First-principles data

According to TASK on r2SCAN geometries, InSb (space group F-43m) doped with 4.5×10²⁰ cm⁻³ Si occupying 3.12% of the In sublattice (periodic dopant array, charge state q = 0, cell fixed to the undoped r2SCAN+rVV10 lattice, no SOC) (remark: not checked against measurements) has a VBM shift upon doping, with host-core alignment of -0.051 eV, a valence-band-edge spectral weight after doping of 98 %, a projection of the VBM state onto Si of 0.2 %, a CBM shift upon doping, with host-core alignment of -0.163 eV, a conduction-band-edge spectral weight after doping of 92 % and a projection of the CBM state onto Si of 3.3 %.
According to TASK on r2SCAN geometries, α-Ga₂O₃ (R-3c) with a 6.25% Zr fraction on the Ga sublattice (2.6×10²¹ cm⁻³) (non-SOC calculation, ordered array of neutral impurities, host at its undoped r2SCAN lattice constants) (remark: not checked against measurements; dopant states pin the Fermi level, so the carrier count is an estimate) has a VBM shift upon doping, with host-core alignment of -0.136 eV, a valence-band-edge spectral weight after doping of 92 %, a projection of the VBM state onto Zr of 0.2 %, a CBM shift upon doping, with host-core alignment of 0.103 eV, a conduction-band-edge spectral weight after doping of 93 % and a projection of the CBM state onto Zr of 0.8 %.
At the HSE06 on r2SCAN geometries level, α-Ga₂O₃ (R-3c) with a 6.25% W fraction on the Ga sublattice (2.6×10²¹ cm⁻³) (non-SOC calculation, ordered array of neutral impurities, host at its undoped r2SCAN lattice constants) (remark: not checked against measurements) shows a VBM shift upon doping, with host-core alignment of -0.090 eV, a valence-band-edge spectral weight after doping of 94 %, a projection of the VBM state onto W of 0.2 %, a VBM spin splitting (minority − majority) of 0.031 eV, a CBM shift upon doping, with host-core alignment of 0.171 eV and a conduction-band-edge spectral weight after doping of 95 %.
According to TASK on r2SCAN geometries, the F-43m phase of InP with Y-for-In substitution at 6.25% of the In positions (doping level 1.2×10²¹ cm⁻³) (periodic dopant array, charge state q = 0, cell fixed to the undoped r2SCAN+rVV10 lattice, no SOC) (remark: not checked against measurements) has a VBM shift upon doping, with host-core alignment of -0.123 eV, a valence-band-edge spectral weight after doping of 95 %, a projection of the VBM state onto Y of 3.6 %, a CBM shift upon doping, with host-core alignment of 0.134 eV, a conduction-band-edge spectral weight after doping of 90 % and a projection of the CBM state onto Y of 0.5 %.
At the TASK on r2SCAN geometries level, R3m InGaZnO₄ with 11.1% of the Zn atoms replaced by Ge (1.4×10²¹ cm⁻³) (Ga/Zn layer-ordered crystal, periodic neutral dopants on C_s sites, pristine r2SCAN cell, no SOC) (remark: not checked against measurements) shows a VBM shift upon doping, with host-core alignment of -0.175 eV, a valence-band-edge spectral weight after doping of 73 %, a projection of the VBM state onto Ge of 0.1 %, a CBM shift upon doping, with host-core alignment of -0.265 eV, a conduction-band-edge spectral weight after doping of 96 % and a projection of the CBM state onto Ge of 2.7 %.
According to r2SCAN, Si₃Ge (P-4m2) doped with titanium to 7.5×10²⁰ cm⁻³ (6.25% of the germanium sites) (ordered-alloy model without spin-orbit coupling, periodic arrangement of neutral dopant atoms, undoped bulk r2SCAN cell dimensions) (remark: not checked against measurements) has a VBM shift upon doping, with host-core alignment of -0.129 eV, a valence-band-edge spectral weight after doping of 87 % and a projection of the VBM state onto Ti of 13 %.
At the LAK on r2SCAN geometries level, R3m InGaZnO₄ with 11.1% of the Ga atoms replaced by Ta (1.4×10²¹ cm⁻³) (Ga/Zn layer-ordered crystal, periodic neutral dopants on C_s sites, pristine r2SCAN cell, no SOC) (remark: not checked against measurements; another form is close in energy, and other methods may prefer it) shows a VBM shift upon doping, with host-core alignment of -0.108 eV, a valence-band-edge spectral weight after doping of 91 %, a projection of the VBM state onto Ta of 0.2 %, a CBM shift upon doping, with host-core alignment of -0.010 eV, a conduction-band-edge spectral weight after doping of 99 % and a projection of the CBM state onto Ta of 1.2 %.
According to HSE06 on r2SCAN+rVV10 geometries, W-site-doped 2H-WSe₂ (P63/mmc) with an atomic ratio Os/(W + Os) of 4.17% (6.7×10²⁰ cm⁻³) (bulk layered crystal, periodic neutral dopants, undoped r2SCAN+rVV10 lattice, site symmetry mm2, no SOC) (remark: not checked against measurements) has a VBM shift upon doping, with host-core alignment of -0.105 eV, a valence-band-edge spectral weight after doping of 82 %, a projection of the VBM state onto Os of 3.7 %, a CBM shift upon doping, with host-core alignment of -0.057 eV, a conduction-band-edge spectral weight after doping of 85 % and a projection of the CBM state onto Os of 7.3 %.